{"formula": "Nb substituting for Te in free-standing monolayer 2H-MoTe₂", "xc": "r2SCAN+rVV10", "remark": "such values missed their lab check", "ε(1+/0) − Ev [eV]": 0.49, "Ec − ε(1+/0) [eV]": 0.68, "position of the +1/0 defect transition level relative to E_vac [eV]": -4.59, "ε(0/1-) − Ev [eV]": 0.94, "Ec − ε(0/1-) [eV]": 0.23, "position of the 0/-1 defect transition level relative to E_vac [eV]": -4.13}
{"formula": "Cr interstitial in hydrogenated amorphous silicon carbonitride (a-SiCN:H, 39 at.% H)", "case": "most stable site in each amorphous cell, cell-averaged", "xc": "PBEsol on r2SCAN geometries", "remark": "not checked against measurements; the glass is a bond-switching model", "ε(2+/1+) − Ev [eV]": 0.98, "ε(1+/0) − Ev [eV]": 1.28}